DFT results

| Crystal | Symmetry | Theory | Atomic volume [Å^3/atom] |
|---|---|---|---|
| Cu2Nb4O11 | P21 | r2SCAN+U | 12.5 |
| Ba8CuZnGa2N8 | Pmmm | optB86b-vdW | 22.1 |